Simulation summary

When the reaction O-SnCl3* + NH3 → O-SnCl2(NH2)* + HCl (co-reactant's ligand exchange; following O-H* + SnCl4 → O-SnCl3* + HCl; the grafted Sn is bonded to one O of the surface) on α-cristobalite SiO2(101) with 4.9 single silanols per nm² (1.63 nm² cell) is calculated with transition-state theory on r²SCAN+rVV10 (remark: this method missed its lab check on barriers; a lower path may exist; the products lie above the transition state), the log10 of the reaction rate per free site (s⁻¹) from the gas phase at 1 Torr and 400 °C is 1.7, the log10(k/s⁻¹) from the adsorbed state at 100 °C is -4.6, the log10(k/s⁻¹) from the adsorbed state at 200 °C is -1.1, the log10(k/s⁻¹) from the adsorbed state at 300 °C is 1.2 and the log10(k/s⁻¹) from the adsorbed state at 400 °C is 2.8.